crystal  symmetry  case  functional  remark  magnetic moment per atom [μ_B/atom]
Ba$_{2}$FePbO$_{6}$  Fm$\bar{3}$m  P = 12 GPa  GGA-PBEsol  not the ground state  0.35
Na$_{2}$MnTeO$_{6}$  R3  FM  vdW-DF-cx  -  0.30